First-principles data

(1 0 0) YCa2SrS4 surface (space group P2/m, #10), outermost layer a half layer of Ca, subsurface 2 S
functional: DFT (r2SCAN)
work function Φ: 2.95 eV

(1 1 2) ZnSO4 surface (space group Cmcm, #63), outermost layer O, subsurface O and O, from the bulk band edges
functional: hybrid DFT (HSE06)
electron affinity χ: 3.25 eV

(0 0 1) SrGe2B2O8 surface (space group Pnma, #62), outermost layer SrO3, subsurface 2 B, from the bulk band edges
functional: hybrid DFT (HSE06)
electron affinity χ: 2.15 eV

(0 0 1) PtAgTeO6 surface (space group C2/c, #15), outermost layer a half layer of Ag, subsurface 3 O, from the bulk band edges
functional: DFT (r2SCAN)
electron affinity χ: 6.30 eV

(1 1 1) RuMn2Si surface (space group F-43m, #216), outermost layer Mn, subsurface Ru
functional: DFT (r2SCAN)
work function Φ: 3.72 eV

Cu3VSe4 (space group P-43m), (111) surface, ending in 3 Cu over Se, from the bulk band edges
functional: hybrid DFT (HSE06)
ionization potential: 6.46 eV

Ca3MgIn (space group Cmcm), (001) surface, ending in Ca3MgIn over Ca3MgIn
functional: DFT (r2SCAN)
Δz of surface Mg (positive away from the slab center): -0.03 Å
Δz of surface In (positive away from the slab center): -0.17 Å

(1 0 0) GaNiFe2 surface (space group F-43m, #216), outermost layer a half layer of FeGa, subsurface FeNi
functional: DFT (r2SCAN)
magnetization integrated within the sphere around each topmost Fe atom: 3.12 Bohr magnetons
magnetization integrated within the sphere around each topmost Ni atom: 0.61 Bohr magnetons

chalcopyrite SnCdAs2, As antisite on the Cd site, optimal growth conditions for forming the defect
functional: r2SCAN+rVV10 with HSE06 band edges
remark: further charges may be stable
defect formation energy E^f for a mid-gap Fermi level: 1.18 eV

Ge, P-P pair (P_{Ge}–P_{Ge})
functional: hybrid DFT (HSE06)
association energy (isolated defects minus complex) for (P_{Ge}–P_{Ge}) (q = +2) from P_{Ge} (q = +1) + P_{Ge} (q = +1): -0.68 eV
association energy (isolated defects minus complex) for (P_{Ge}–P_{Ge}) (q = +1) from P_{Ge} (q = +1) + P_{Ge} (q = +1) + e⁻: -0.16 eV
association energy (isolated defects minus complex) for (P_{Ge}–P_{Ge}) (q = 0) from P_{Ge} (q = +1) + P_{Ge} (q = +1) + 2 e⁻: 0.24 eV

BiCu2O4 (space group I41/a), (211) surface, ending in Cu over O, from the bulk band edges
functional: hybrid DFT (HSE06)
electron affinity χ: 4.50 eV

chalcopyrite ZnGeP2 (space group I-42d, #122), P monovacancy
functional: r2SCAN with HSE06 band edges
remark: further charges may be stable
(0/1-) defect level above the top of the valence band: 0.90 eV
(0/1-) defect level below the bottom of the conduction band: 0.99 eV